An In atom (bonded to 6 O; 3.76 Å from the defect) at interstitial H (charge -1; as H on metal; nearest metals Zn at 1.7 Å, In at 1.8 Å, Ga at 3.0 Å, Zn at 3.0 Å and Ga at 3.5 Å) in amorphous InGaZnO4 (cooled at 270 K/ps) was studied in LAK on r²SCAN geometries (remark: such values missed their lab check, which had only other elements; a learned potential made the glass; usually not the lowest form at this charge), where its QCC C_Q for In-115 equals -174 MHz.